At the transition-state theory on r2SCAN+rVV10 level, the reaction [C8H10O2Si]H* + RuO4 → [C8H10O2Si]ORuO2(OH)* at a full inhibitor layer of trimethoxy(phenyl)silane (bound by SiPh(OMe)3 + H* → SiC8H11O2* + CH4O; 2.1 per nm²) on a-SiO₂ (4.1 OH/nm²) (lateral cell area 1.45 nm², under 10 Pa of gas) (remark: not checked against measurements; one patch of a glass that a learned potential made; the slab has a lower form; with estimated vibrations) shows a log10 of the net rate per site in s⁻¹, ignoring competing reactions (150 °C) of -2.5, a log10 of the net rate per site in s⁻¹, ignoring competing reactions (250 °C) of -2.1 and a log10 of the net rate per site in s⁻¹, ignoring competing reactions (350 °C) of -1.8.
At the r2SCAN level, an O atom (bonded to 1 In, 1 Ga and 1 Zn; 2.59 Å from the defect) at an O vacancy (charge 0; the missing O was bonded to 2 Ga and 2 Zn; nearest metals Ga at 1.5 Å, Ga at 1.6 Å, Zn at 2.5 Å, Zn at 3.3 Å and Zn at 3.6 Å) in low-density a-InGaZnO₄ model with ρ = 5.24 g·cm⁻³ (remark: not checked against measurements; a learned potential made the glass; with the core hole its sign may differ) shows an initial-state O 1s binding-energy shift (relative to its element's mean in the defect-free film) of 0.01 eV and an initial-state O 1s binding-energy shift (relative to the same atom without the defect) of -0.06 eV.